[r²SCAN] monoclinic K2NaScBr6 [P21/c]: total magnetic moment per atom = 0.00 μB per atom
[r²SCAN] orthorhombic Pb2LaF7 [Imm2]: total magnetic moment per atom = 0.00 μB per atom
[optB86b-vdW] orthorhombic NdTe2Se [Cmcm] (remark: 4f moments left out): total magnetic moment per atom = 0.00 μB per atom
[r²SCAN] monoclinic Na3Al3(PO4)4 [P21/c]: total magnetic moment per atom = 0.00 μB per atom
[r²SCAN] tetragonal NaBO2 [I-42d]: total magnetic moment per atom = 0.00 μB per atom
[PBEsol] hexagonal YAuSi [P63mc]: total magnetic moment per atom = 0.00 μB per atom
[r2SCAN+rVV10] CdSb2Te4 [R-3m]: total magnetic moment per atom = 0.00 μB per atom
[r²SCAN] hexagonal BaIr2Al9 [P6/mmm]: total magnetic moment per atom = 0.00 μB per atom
[r2SCAN+rVV10] triclinic Cs3Y2Cu3Br12 [P1]: total magnetic moment per atom = 0.00 μB per atom
[r2SCAN+rVV10] FeOCl-type TiNBr: total magnetic moment per atom = 0.00 μB per atom
[vdW-DF3-opt2] monoclinic Pb3(PO4)2 [C2/c]: total magnetic moment per atom = 0.00 μB per atom
[r²SCAN] trigonal GaAlS3 [P-3m1]: total magnetic moment per atom = 0.00 μB per atom